{"compound": "monoclinic CoRh2Se6", "space_group": "#12", "system": "(100) face, slab thickness = 9.1 Å", "method": "GGA-PBEsol", "density of states within about 0.2 eV of the Fermi energy [states/eV per atom]": 0.655}
{"compound": "wurtz-stannite CdAg2SiS4", "system": "Sb_Cd, 1 out of 4", "method": "GGA-PBEsol", "net spin magnetization integrated over the cell [Bohr magnetons]": 1, "largest single-site spin moment (m_max) [Bohr magnetons]": 0.245}